GAM run on TaGeSi [#43] (remark: doubtful: it relaxed to a cell whose proportions differ from the given one's by over 8%) finished: density of states within about 0.2 eV of the Fermi level = 0.338 states/eV per atom
vdW-DF-cx run on TiPd2In [#123] finished: energy of formation = -0.58 eV per atom
DFT (r2SCAN) run on InAl2P2N [#44] (remark: doubtful) finished: hole mass (harmonic mean over directions) = 0.331 m_e
r²SCAN+rVV10 run on NaLiScMnSe4 [#10] (remark: doubtful: it includes the strain energy of another functional's geometry) finished: energy of formation = -1.40 eV per atom
hybrid DFT (HSE06) run on Rh3Al5 [#187] finished: bulk modulus = 130 GPa
DFT (r2SCAN) run on Li2MgSnSe4 [#82] finished: volume = 25.8 Å³ per atom
DFT (r2SCAN) run on YIn2AlN4 [#25] finished: energy of formation = -0.80 eV per atom
r²SCAN+D4 run on MgCd2S3 [#164], -0.5% equibiaxial strain in (0001) finished: energy relative to the unstrained cell = 0.585 meV/atom, mean in-plane stress, positive in tension = -0.777 GPa
hybrid DFT (HSE06) run on TiNbMoPt [#216] finished: bulk modulus = 227 GPa
DFT (r2SCAN) run on LiIBr2 [R-3m] (remark: doubtful) finished: static permittivity = 14.3
rVV10 run on Ta2NbVN4 [Pmm2] finished: density of states within about 0.2 eV of the Fermi level = 0.074 states/eV per atom
hybrid DFT (HSE06) run on CuAl2-type In2Cu (remark: without LO-TO splitting) finished: top optical phonon = 169 cm⁻¹
PET-OMat-S (machine-learned potential) run on BaSrZn2Sn2 [#164] finished: bulk modulus = 34 GPa
hybrid DFT (HSE06) run on SrAu2CuSn [I-4m2] finished: lowest optical phonon at the zone centre (negative if imaginary) = 49.36 cm⁻¹
PBEsol+D3(BJ) run on zinc silicate [#121] finished: calculated smallest direct gap = 3.178 eV [measured: Zn2SiO4 (willemite, R-3): band gap = 5.4 eV]
DFT (PBEsol) run on NbSn2 [#140] finished: resistivity from phonons at 300 K (in the basal plane) = 37.89 μΩ cm, resistivity from phonons at 300 K (along c) = 24.44 μΩ cm, electron-phonon coupling constant λ = 0.755, electrons' mean free path at 300 K = 4.978 nm